Computed values

When substitutional P on the Ge site with added H near the GeO2/Ge(001) interface (3.6 Å from interface 1 on the Ge side) is calculated with HSE06 (remark: one site in one model; not checked against measurements), the binding energy (positive if bound) relative to interstitial H 6.3 Å into the Ge (Fermi level at the VBM of Ge) is 0.33 eV, the binding energy (positive if bound) relative to interstitial H 6.3 Å into the Ge (Fermi level at mid-gap of Ge) is 0.99 eV and the binding energy (positive if bound) relative to interstitial H 6.3 Å into the Ge (Fermi level at the CBM of Ge) is 0.73 eV.